DFT results

Sr<sub>3</sub>YZn<sub>4</sub> intermetallic (P4/mmm), (110) surface plane, 13.2 Å film by r2SCAN+D3(BJ)-ATM → surface energy per unit area 0.80 J/m2
(10-11) dititanium nitride surface (P-31m), 12.9 Å film by r2SCAN+D3(BJ) → surface energy per unit area 2.89 J/m2
(11-20) InAl<sub>3</sub>PAs<sub>3</sub> surface (P3m1), 6.1 Å film by N12 (remark: doubtful: it includes the strain energy of another functional's geometry) → surface energy per unit area 0.60 J/m2
(11-20) ZnAlPS surface (R3m), 9.6 Å film by LDA (remark: doubtful: it includes the strain energy of another functional's geometry) → surface energy per unit area 0.85 J/m2
(11-20) La<sub>2</sub>SbSe surface (R-3m), 6.6 Å film by SevenNet-0 (machine-learned potential) → surface energy per unit area 0.78 J/m2
(10-10) dihafnium nitride surface (P-3m1), 13.9 Å film by MACE-MPA-0 (machine-learned potential) → surface energy per unit area 2.02 J/m2
(100) Cu<sub>2</sub>SiSeTe<sub>2</sub> surface (Cmc2<sub>1</sub>), 12.2 Å film by LAK (remark: doubtful: it includes the strain energy of another functional's geometry) → surface energy per unit area 0.19 J/m2
(100) Cd<sub>2</sub>ZnSeTe<sub>2</sub> surface (Cmc2<sub>1</sub>), 13.2 Å film by rMS-RPBEl (remark: doubtful: it includes the strain energy of another functional's geometry) → surface energy per unit area 0.13 J/m2
Ir3PtGa4 (P4/mmm), (110) surface, 8.2 Å film by PBEsol → surface energy per unit area 1.66 J/m2
BaRhPtIn<sub>2</sub> intermetallic (P4/nmm), (100) surface plane, 4.6 Å film by HSE06 (remark: doubtful: it includes the strain energy of another functional's geometry) → surface energy per unit area 0.78 J/m2
V<sub>2</sub>CuGa intermetallic (P2<sub>1</sub>/m), (001) surface plane, 8.3 Å film by r2SCAN → surface energy per unit area 1.27 J/m2
(010) InAlBSb<sub>3</sub> surface (Cm), 4.2 Å film by PBEsol → surface energy per unit area 0.47 J/m2
(110) B2 RhGa surface (Pm-3m), 6.4 Å film by WC (remark: doubtful: it includes the strain energy of another functional's geometry) → surface energy per unit area 1.57 J/m2
Cu<sub>7</sub>Al<sub>6</sub> intermetallic (R-3m), (10-11) surface plane, 4.1 Å film by PET-OMat-S (machine-learned potential) → surface energy per unit area 1.28 J/m2
palladium copper germanide Pd<sub>6</sub>Cu<sub>2</sub>Ge (P-62m), (10-10) surface plane, 12.5 Å film by MACE-MPA-0 (machine-learned potential) → surface energy per unit area 1.34 J/m2
HgZn2S3 (P21), (110) surface, 11.4 Å film by r2SCAN → surface energy per unit area 0.36 J/m2
cesium aluminum selenide CsAlSe<sub>2</sub> (C2/c), (001) surface plane, 16.6 Å film by r2SCAN → surface energy per unit area 0.46 J/m2
Rh2Ga2Ge (P-3m1), (10-10) surface, 3.6 Å film by MACE-MPA-0 (machine-learned potential) → surface energy per unit area 1.32 J/m2
scandium telluride Sc<sub>3</sub>Te<sub>4</sub> (C2/m), (001) surface plane, 18.8 Å film by HSE06 (remark: doubtful: it includes the strain energy of another functional's geometry) → surface energy per unit area 0.94 J/m2
Ca<sub>2</sub>AgIn intermetallic (Fm-3m), (110) surface plane, 5.3 Å film by r2SCAN → surface energy per unit area 0.64 J/m2
Ba<sub>2</sub>Cu<sub>4</sub>Zn<sub>5</sub> intermetallic (C2/m), (001) surface plane, 12.4 Å film by PET-OMat-S (machine-learned potential) → surface energy per unit area 0.61 J/m2
(010) lithium zirconate surface (Cmmm), 19.0 Å film by LDA (remark: doubtful: it includes the strain energy of another functional's geometry) → surface energy per unit area 0.69 J/m2
LuAu<sub>4</sub> intermetallic (I4/m), (110) surface plane, 14.1 Å film by r2SCAN → surface energy per unit area 1.17 J/m2
indium gallium nitride InGa<sub>5</sub>N<sub>6</sub> (C2), (100) surface plane, 9.7 Å film by r2SCAN → surface energy per unit area 1.90 J/m2
scandium nickel germanide ScNiGe (Pnma), (010) surface plane, 6.1 Å film by LDA (remark: doubtful: it includes the strain energy of another functional's geometry) → surface energy per unit area 2.18 J/m2
BaZnSe2 (Pnma), (001) surface, 22.8 Å film by HSE06 → surface energy per unit area 0.50 J/m2
(010) Sr<sub>2</sub>ZnGeN surface (P2<sub>1</sub>/m), 7.5 Å film by r2SCAN → surface energy per unit area 0.99 J/m2
YPdZn (P-62m), (10-10) surface, 12.5 Å film by PET-MAD-S 1.6 (machine-learned potential) → surface energy per unit area 1.49 J/m2
ZrRuPdGa (I-4m2), (100) surface, 8.4 Å film by PBEsol → surface energy per unit area 2.03 J/m2
In2HfO5 (Cmcm), (001) surface, 16.1 Å film by r2SCAN+D3(BJ) → surface energy per unit area 1.37 J/m2
scandium manganese phosphide ScMn<sub>4</sub>P<sub>2</sub> (P4<sub>2</sub>/mnm), (001) surface plane, 9.1 Å film by LDA (remark: doubtful: it includes the strain energy of another functional's geometry) → surface energy per unit area 3.28 J/m2
(100) Ca<sub>2</sub>MgSbBi surface (Cmc2<sub>1</sub>), 9.4 Å film by PET-OMat-S+D3(BJ) (machine-learned potential) → surface energy per unit area 0.97 J/m2